According to HSE06, Pt(i) in GaN (charge +1, spin 1/2, about C1 symmetry, nucleus: N with 3 Ga at 1.90 to 2.05 Å and 1 Pt at 1.97 Å, 1.97 Å from the atom with the most spin) has a smallest-magnitude principal value of the ¹⁴N hyperfine tensor of -2.40 MHz, a principal component of A(¹⁴N) with the second-largest magnitude of -2.81 MHz, a largest-magnitude principal value of the ¹⁴N hyperfine tensor of 34.5 MHz and a core contribution to A_iso(¹⁴N) of -12.4 MHz.
At the r²SCAN level, Ga at the Cu(111)/bcc Ta(110) coincidence interface (most compressed Cu site, 0.78 nm² per solute atom, 14:10 surface-cell supercell match, 10.2° in-plane twist, strain of 3.1% and -2.7% applied to Ta) (remark: not checked against measurements; an idealized interface, with no sites tried inside the Ta) shows an E_seg vs. substitutional solute in bulk Cu (E_seg < 0: segregation favored) of 0.04 eV.
According to r²SCAN on HSE06 geometries, Ge on Zr's site next to Si on Zr's site in monoclinic ZrO2 (space group P21/c) (charge -1, spin 1/2, about C1 symmetry, nucleus: Zr with 7 O at 2.05 to 2.27 Å, 3.64 Å from the atom with the most spin) (remark: this charge is never the stable one; the isotropic part is numerically unsure by about 3 MHz; the isotropic part lacks core polarization; in a test radical the isotropic part was over 25% off the all-electron value) has a ⁹¹Zr Fermi contact term A_iso of -4.53 MHz.
At the detailed balance with unit sticking on optB88-vdW//rev-vdW-DF2 level, surface-bound AlI on aluminum-terminated NiAl(100) (remark: the same calculation in rev-vdW-DF2 missed its lab check on binding energies) shows a desorption rate constant at 200 °C, log10(k/s⁻¹) of -12.2, a desorption rate constant at 300 °C, log10(k/s⁻¹) of -7.3 and a desorption rate constant at 400 °C, log10(k/s⁻¹) of -3.8.
According to r²SCAN+rVV10//rev-vdW-DF2, the surface step Si2H6* + Br* → SiH3SiH2* + HBr* on the Si-terminated NbSi2(10-12) surface carrying 6.5 preadsorbed Br per nm² (supercell area of 1.53 nm²) (remark: the same calculation in rev-vdW-DF2 missed its lab check on clean surfaces' barriers; the barrier may be too high, as the path starts above the reactants' lowest state; the surface itself rearranges; the layer rearranges into a higher form than its reference, and a lower one may exist; it binds differently on the clean surface; the clean surface's value is doubtful) has a change in apparent activation energy relative to the clean surface, both measured from the gas phase of 2.21 eV.
At the PBEsol level, an atomic Cl adsorbate on the (110)-oriented surface of W (space group Im-3m) (step-site Cl bonded to 2 edge plus 1 terrace W neighbors, non-reconstructed (5 4 -1) slab, steps ∥ [1-11], 11.6 Å terraces, 8.2 Å of step per adsorbate) (remark: not checked against measurements; on a coarse k-mesh; may be a saddle) shows a site energy referenced to the most favourable position at the step of 0.39 eV.
At the r²SCAN+rVV10 on rev-vdW-DF2 geometries level, an ordered monolayer of the carboxylic acid C11H5F17O2 (R-COOH → RCOO* + ½ H2, R = 1H,1H,2H,2H-perfluorodecyl) on clean molybdenum (110) surface (remark: not checked against measurements; a small difference, which magnifies errors; at one density or more, a carboxylate has bent over, and binds through its carbon too) shows a reaction energy per additional molecule as coverage goes from 2.86 to 3.58 nm⁻² (negative if favourable) of -3.0 eV.
At the PBEsol (partly with r²SCAN force constants) + T-matrix and Boltzmann transport level, the Ga vacancy in GaSb (defect charge -3, carrier-phonon scattering not included) (remark: the same calculation in r2SCAN missed its lab check on dopants that give free carriers; the defect's scattering is probably a little low; from a small supercell, whose images affect the defect strongly; the host's gap nearly or wholly closes in this functional; a lower structure may have been missed; this charge state may not be the stable one) shows a 300 K lattice thermal conductivity at a defect density of 1E17 cm-3 of 29.8 W/m·K, a lattice thermal conductivity at 300 K for a defect concentration of 1 × 10¹⁸ cm⁻³ of 28.8 W/m·K, a phonon contribution to the thermal conductivity at 300 K with 1 × 10¹⁹ defects per cm³ of 22.6 W/m·K, a lattice contribution to the thermal conductivity at 300 K with 1 × 10²⁰ defects per cm³ of 10.8 W/m·K and a lattice part of the thermal conductivity at 300 K with 1 × 10²¹ defects per cm³ of 3.66 W/m·K.
According to r²SCAN+rVV10, CO2(ads) on clean Cu(100) (adsorbed without dissociation, 0.99/nm²) (remark: this method missed its lab check) has an adsorbate binding energy Eb (more negative = stronger binding) of -0.23 eV.
According to r²SCAN ΔSCF on HSE06 geometries, an Al atom (bonded to 3 O at 1.76 to 1.78 Å and 1 N at 1.89 Å; bonded to the added N; 5.2 Å into the amorphous Al2O3 from the interface) at an O vacancy with added N (charge +1; 5.3 Å into the amorphous Al2O3 from the interface) in a stack of bilayer of a-Al2O3 on top of a-InGaZn4O7 (remark: atoms' shifts narrowly missed their lab check; one small model of the interface; the frozen core made Al's shifts 12% off in test molecules) has an aluminum 2p binding energy minus its average over the interior of the amorphous Al2O3 lacking the defect of 0.30 eV.
At the HSE06 level, an added N atom (bonded to 1 Ga at 1.87 Å, 2 Zn at 1.97 to 2.04 Å and 1 Hf at 2.08 Å; 0.9 Å into the amorphous InGaZn4O7 from the interface) at an O vacancy with added N (charge -1; 0.9 Å into the amorphous InGaZn4O7 from the interface) in a stack of bilayer of a-HfO2 on top of a-InGaZn4O7 (remark: one small model of the interface) shows a ground-state intrinsic atomic orbital charge q_IAO of N of -1.27 e.
At the B2GP-PLYP-D3(BJ)//ωB97X-D3(BJ) level, gaseous MnMe(CO)4 (name: tetracarbonyl(methyl)manganese) (remark: not checked against measurements; spin-contaminated; this method's vertical and adiabatic electronic energies are in an impossible order, so at least one is poor) shows an EA_ad of 1.82 eV.
At the DD-r²SCAN level, a Ta(Hf)-Sr(Hf) pair in m-HfO2 (global-minimum configuration found for each charge state) (remark: the supercell may bias an open shell's anisotropy; not checked against measurements) shows a lowest eigenvalue of the elastic dipole tensor in charge state 0 (positive for lattice expansion) of 8.2 eV, a middle principal value of the elastic dipole tensor Pij at q = 0 (positive = expands the crystal) of 11.1 eV and a maximum eigenvalue of the elastic dipole tensor Pij for q = 0 (positive = expansive) of 20.3 eV.
According to PBEsol on HSE06 geometries, a Ge dangling bond (backed by two Ge and one Si) with added F (charge 0; 0.2 Å into the amorphous SiO2 from the interface; nearest its centre are F at 0.9 Å, Ge at 0.9 Å and Si at 2.8 Å) in a stack of SiO2 on unstrained Si0.25Ge0.75(001) (remark: atoms' shifts narrowly missed their lab check; one small model of the interface; the alloy is an ordered stand-in) has a defect-induced Si 2p BE shift in the initial-state approximation (one atom, 4.3 Å from the defect center) of -0.07 eV, a mean initial-state Ge 2p core-level shift (CLS) in binding energy due to the defect for 2 atoms at 4.5 Å from its centre of 0.04 eV, a defect-induced O 1s BE shift in the initial-state approximation (one atom, 4.7 Å from the defect center) of -0.06 eV and a defect-induced O 1s BE shift in the initial-state approximation (one atom, 4.8 Å from the defect center) of -0.07 eV.
At the binary-encounter-Bethe (BEB) theory on G0W0 levels//ωB97X-D3(BJ) level, gaseous FeBr(CO)4 (name: bromotetracarbonyliron) (remark: not checked against measurements) shows a peak total electron-impact ionisation cross-section of 19.3 Å² and an electron energy at the peak of the ionisation cross section of 92 eV.
At the HSE06 ΔSCF on r²SCAN+rVV10 geometries level, a C atom (bonded to 3 H and C; 0.9 Å above the adsorbate-free surface's top heavy atom) of intact adsorbed iPrOH on dehydrated amorphous SiO2 with strained, exposed Si sites and 1.4 free OH/nm² (adsorbed at an areal density of 0.69/nm²) (remark: not checked against measurements; one small patch, and a learned potential made the glass; the surface is metastable, as it has a lower form; at best metastable, as a reacted form is lower) shows a C 1s core-level shift (CLS) relative to C bonded to 3 H and C in gas-phase iPrOH, averaged over 2 such atoms of 0.61 eV.